Compound & Symmetry & System & Method & Atomic volume [Å³ per atom] \\
\hline
Lu2S3 & R-3m & +1% biaxial strain in the (0001) plane & rev-vdW-DF2 & 25.2 \\
orthorhombic MgSc2SnN4 & Pmm2 & - & PET-MAD-S 1.6 (machine-learned potential) & 13.3 \\
monoclinic Mn2Ru2PtNi3 & C2/m & - & PET-OMat-S (machine-learned potential) & 12.8 \\
B5AlN4Sb2 & R3 & - & PBEsol & 10.9 \\